crystal, space group, case, functional, remark, result
tetragonal SnAg3Pd12, "P4/mmm, No. 123", -, optB88-vdW, -, calculated band gap 0.0 eV
tetragonal Cu3Ta2, "I4/mmm, No. 139", -, r2SCAN meta-GGA, -, enthalpy of formation 0.1 eV atom⁻¹
rhombohedral In2AgNi2Co3, "R3m, No. 160", constrained to the Pd3Ni2AgIn2 lattice, DFT (PBEsol), -, DOS near EF (about ±0.2 eV) 1.470 states/eV per atom; spin polarization ratio near the Fermi energy -70.00 %; max. atomic spin moment ms 1.547 μ_B
orthorhombic RuW5Ta6, "Immm, No. 71", -, MACE-MPA-0 (machine-learned potential), -, polycrystalline shear modulus in the Voigt-Reuss-Hill approximation 114.5 GPa; isotropic Young's modulus in the Voigt–Reuss–Hill (VRH) scheme 305.6 GPa; νH 0.335; longitudinal wave speed cL in a polycrystal 5.174 km/s; transverse sound velocity vt of the polycrystalline aggregate 2.577 km/s; Debye characteristic temperature from elastic data 335.4 K
tetragonal Mg2K3F7, "I4/mmm, No. 139", under biaxial strain of -1% in the (001) plane, r2SCAN meta-GGA, -, lattice constant a 3.920 Å; c-axis length 21.16 Å; D_calc 3.052 g/cc; average nearest-neighbor distance 2.150 Å; minimum first-shell distance around K 2.633 Å; distance from potassium to the furthest atom in its first coordination sphere 2.797 Å
ZrAl2N, Cmmm, -, DFT (PBEsol), -, enthalpy of formation -0.7 eV atom⁻¹
EuNiPb3, I4mm, -, PET-OMat-S (machine-learned potential), without LO-TO splitting, highest-frequency Γ mode without LO–TO splitting 185 cm^-1
orthorhombic Sn2MnZr4Hf2, "Amm2, No. 38", -, r2SCAN meta-GGA, -, enthalpy of formation -0.3 eV atom⁻¹